{"formula": "(101)-oriented alpha-cristobalite SiO₂ with 4.9 surface NH₂ sites per nm²", "case": "band of the Si-N stretch of NH2 bonded to Si (mixed with the motion of the slab's own bonds; one mode per cell) at the reacting site before the step N-H* + SiMe3(NMe2) → N-SiMe3* + HNMe2, computational cell 1.6 nm² in area", "xc": "rev-vdW-DF2", "remark": "such values missed their lab check in r2SCAN+rVV10; one of several forms of this termination", "harmonic vibrational frequency [cm⁻¹]": 860}
{"formula": "diamond cubic Si", "sg": "Fd-3m", "case": "Se on Si's site next to interstitial O, charge +1, Cs symmetry, local vibrational mode: the highest of 2, an asymmetric Si-O-Si stretch", "xc": "r²SCAN", "harmonic frequency [cm⁻¹]": 1113, "harmonic frequency calculated in the 64-atom host supercell with one k-point [cm⁻¹]": 1126, "harmonic LVM frequency with the defect's ¹⁶O replaced by ¹⁸O [cm⁻¹]": 1063}